Computed values

Crystal & Symmetry & Functional & Remark & Magnetic moment per atom [μB/atom] \\
\hline
Cu₃PtAl₄Te₈ & #81 & r²SCAN+rVV10 & - & 0.00 \\
BeSnF₄ & #8 & r²SCAN+rVV10 & - & 0.00 \\
BaLaCuSe₃ & #62 & r²SCAN & - & 0.00 \\
Mg₂Ti₆C₇ & #225 & r²SCAN & the magnetic order is undecided & 0.13 \\
MgNbIrZn & #216 & r²SCAN & - & 0.00 \\
Mg₂TeSe & #122 & r²SCAN+rVV10 & - & 0.00 \\
BiTi6S13Cl & P1 & HSE06+D3 & - & 0.00 \\
Mg3ZnO4 & P4/mmm & r²SCAN & - & 0.00 \\